Calculations on GdY (R-3m) with DFT-PBE (remark: not the ground state) yield a density of states within about 0.2 eV of the Fermi energy of 1.817 states/eV per atom, a mean Fermi velocity ⟨v$_F$⟩ of 2.528 10⁵ m/s, a spin polarisation of the electronic states near the Fermi level of -19.60 % and a maximum local spin moment of 6.899 Bohr magnetons.

Calculations on Heusler LiAg2In (Fm-3m) (-1% uniaxial strain along [111]) with WC yield a density of states within about 0.2 eV of the Fermi energy of 0.279 states/eV per atom and a mean Fermi velocity ⟨v$_F$⟩ of 12.38 10⁵ m/s.

Calculations on HgPbSTe (R3m) (at the lattice parameters of CdPbSTe) with WC yield a density of states within about 0.2 eV of the Fermi energy of 0.270 states/eV per atom and a mean Fermi velocity ⟨v$_F$⟩ of 5.048 10⁵ m/s.

Calculations on TiCo$_2$Al (P4/mmm) (uniaxial strain ∥ [001]: -2.4%, transverse dimensions constant) with DFT (LDA) yield a density of states within about 0.2 eV of the Fermi energy of 0.581 states/eV per atom, a mean Fermi velocity ⟨v$_F$⟩ of 3.260 10⁵ m/s, an E(ε) − E(0) of 6.990 meV/atom and a uniaxial stress (tension positive) of -9.173 GPa.

Calculations on GeCSn$_6$ (Cm) with DFT-PBEsol yield a density of states within about 0.2 eV of the Fermi energy of 0.206 states/eV per atom.

Calculations on rocksalt yttrium arsenide (pressure: 4.5 GPa) with DFT-PBE yield a density of states within about 0.2 eV of the Fermi energy of 0.114 states/eV per atom.

With DFT-PBEsol, we obtain for MnP-type nickel monosilicide (+1.6% equibiaxial strain in (001), other strain components zero) (remark: doubtful: the k-mesh, or the interpolation on it, may be too coarse) a density of states within about 0.2 eV of the Fermi energy of 0.269 states/eV per atom.

Calculations on a freestanding sheet of SrHfTe$_6$ (+4% in-plane biaxial strain) with DFT-r2SCAN yield a density of states within about 0.2 eV of the Fermi energy of 0.461 states/eV per atom.

With LDA (VWN), we obtain for InAuSb$_2$ (P3m1) a density of states within about 0.2 eV of the Fermi energy of 0.548 states/eV per atom and a mean Fermi velocity ⟨v$_F$⟩ of 6.270 10⁵ m/s.

Calculations on Zr$_2$MoRu$_3$Si$_3$ (Amm2) ((001) biaxial strain, ε = -0.75%) with DFT-r2SCAN yield a density of states within about 0.2 eV of the Fermi energy of 0.531 states/eV per atom, an E(ε) − E(0) of 2.045 meV/atom and a mean biaxial stress (tension positive) of -2.903 GPa.

With revPBE, we obtain for manganese (Fm-3m) a density of states within about 0.2 eV of the Fermi energy of 1.512 states/eV per atom and a mean Fermi velocity ⟨v$_F$⟩ of 3.935 10⁵ m/s.

Calculations on CoPd (R-3m) with DFT-PBEsol yield a density of states within about 0.2 eV of the Fermi energy of 1.165 states/eV per atom, a mean Fermi velocity ⟨v$_F$⟩ of 3.407 10⁵ m/s, a spin polarisation of the electronic states near the Fermi level of -74.61 % and a maximum local spin moment of 1.969 Bohr magnetons. In the lab, CoPd (phase not stated) shows an ordered moment of 1.97 μB (for Co, neutron diffraction).